Computed values

When hexagonal Y₆IrSi₂ (space group #189) is calculated with r2SCAN, the unscreened Drude plasma frequency ħω_p is 1.97 eV, the lowest principal unscreened plasma frequency is 1.70 eV, the lowest plasmon energy is 13.65 eV, the solar absorptance at zero transmittance is 49 %, the luminous transmittance T_lum for a 10 nm thin film is 38 % and the hyperbolic bandwidth is 0.00 eV.

We ran r2SCAN on monoclinic Sc₃Hf₂TiN₆ (space group #12) and found that its unscreened Drude plasma frequency ħω_p is 5.09 eV, its lowest principal unscreened plasma frequency is 4.57 eV, its lowest plasmon energy is 2.34 eV, its spectral width of the transmission window above the plasmon is 0.24 eV, its −ε1/ε2 at 633 nm is 2.0 and its solar absorptance at zero transmittance is 37 %.

We ran r2SCAN on orthorhombic PtSn₄ (space group #68) and found that its unscreened Drude plasma frequency ħω_p is 3.82 eV, its lowest principal unscreened plasma frequency is 3.66 eV, its lowest plasmon energy is 14.56 eV, its −ε1/ε2 at 633 nm is 0.21, its solar absorptance at zero transmittance is 32 % and its luminous transmittance T_lum for a 10 nm thin film is 12 %.

We ran r2SCAN on orthorhombic La₂IrPdSi₄ (space group #38) and found that its unscreened Drude plasma frequency ħω_p is 4.41 eV, its lowest principal unscreened plasma frequency is 2.31 eV, its lowest plasmon energy is 15.50 eV, its solar absorptance at zero transmittance is 45 %, its luminous transmittance T_lum for a 10 nm thin film is 31 % and its hyperbolic bandwidth is 0.00 eV.

We ran r2SCAN on trigonal MgPdInSn (space group #156) and found that its unscreened Drude plasma frequency ħω_p is 5.68 eV, its lowest principal unscreened plasma frequency is 5.07 eV, its lowest plasmon energy is 12.63 eV, its −ε1/ε2 at 633 nm is 0.33, its solar absorptance at zero transmittance is 35 % and its luminous transmittance T_lum for a 10 nm thin film is 16 %.

We ran r2SCAN on hexagonal Mg₃Pt₂AuGa₃ (space group #189) and found that its unscreened Drude plasma frequency ħω_p is 5.40 eV, its lowest principal unscreened plasma frequency is 5.06 eV, its lowest plasmon energy is 14.53 eV, its −ε1/ε2 at 633 nm is 0.85, its solar absorptance at zero transmittance is 27 % and its luminous transmittance T_lum for a 10 nm thin film is 23 %.

When Mg3TiPt12 (space group P4/mmm) is calculated with r2SCAN, the unscreened Drude plasma frequency ħω_p is 4.70 eV, the lowest principal unscreened plasma frequency is 3.94 eV, the lowest plasmon energy is 21.01 eV, the −ε1/ε2 at 633 nm is 0.23, the solar absorptance at zero transmittance is 34 % and the luminous transmittance T_lum for a 10 nm thin film is 13 %.

When monoclinic Ca₃Cu₄Al₂ (space group #12) is calculated with r2SCAN, the unscreened Drude plasma frequency ħω_p is 4.21 eV, the lowest principal unscreened plasma frequency is 2.58 eV, the lowest plasmon energy is 3.33 eV, the spectral width of the transmission window above the plasmon is 0.00 eV, the −ε1/ε2 at 633 nm is 0.74 and the solar absorptance at zero transmittance is 31 %.